At the r²SCAN+rVV10 level, PdNdCl (P-3m1, #164) (temperature: 300) shows a lattice thermal conductivity along the most conductive direction at 300 K (dispersion-corrected r2SCAN) of 2.1 W/m-K, a directionally averaged lattice thermal conductivity κl at 300 K for a monoisotopic composition (Peierls–Boltzmann equation, r2SCAN) of 1.56 W/m-K, a r2SCAN BTE 4ph share of heat-carrying phonon scattering at T = 300 K of 9.0 %, a phonon mean-free-path at a normalised accumulated thermal conductivity of 0.5 at 300 K (Peierls–Boltzmann equation, r²SCAN) of 8.9 nm, a lattice thermal conductivity κa at 300 K from r2SCAN BTE calculations of 2.05 W/m-K and a lattice thermal conductivity along the b axis at 300 K (BTE, r2SCAN) of 2.05 W/m-K.
At the r²SCAN+D4 level, Ge4Se3S (P-1, #2) shows a lattice thermal conductivity along the most conductive direction at 300 K (dispersion-corrected r2SCAN) of 7.0 W/m-K.
According to r²SCAN+rVV10, silicon monosulfide (SiS) (Cmc2_1, #36) has a lattice thermal conductivity along the most conductive direction at 300 K (dispersion-corrected r2SCAN) of 21.3 W/m-K.
At the r²SCAN+rVV10 level, SiTe (Cmc21) shows a lattice thermal conductivity along the most conductive direction at 300 K (dispersion-corrected r2SCAN) of 13.9 W/m-K.
At the r²SCAN+rVV10 level, AuSeO3 (P-1, #2) shows a lattice thermal conductivity along the most conductive direction at 300 K (dispersion-corrected r2SCAN) of 5.3 W/m-K.
According to r²SCAN+D4, MoW7Se16 (P-6m2, #187) has a lattice thermal conductivity along the most conductive direction at 300 K (dispersion-corrected r2SCAN) of 47.9 W/m-K.
According to r²SCAN, NaMgSb (P4/nmm) has a lattice thermal conductivity along the most conductive direction at 300 K (dispersion-corrected r2SCAN) of 2.82 W/m-K.
At the r²SCAN+rVV10 level, zirconium molybdate (ZrMo2O8) (C2/m, #12) shows a lattice thermal conductivity along the most conductive direction at 300 K (dispersion-corrected r2SCAN) of 2.6 W/m-K.